Calculated properties

Calculations on the neutral O vacancy in trigonal SrMnTeO<sub>6</sub> in P312, trigonal (27-atom simulation cell) with PBEsol+DMFT yield a largest long-lived d-shell local moment in the paramagnetic state of 3.080 μB and a largest equal-time local magnetic moment of any d shell of 3.280 μB.

With PBEsol+DMFT, we obtain for the (11-20) facet of trigonal BaVRuO<sub>6</sub> in P312, trigonal (film 5.1 angstroms in thickness) (remark: not the ground state) a largest long-lived d-shell local moment in the paramagnetic state of 0.722 μB and a largest equal-time local magnetic moment of any d shell of 1.569 μB.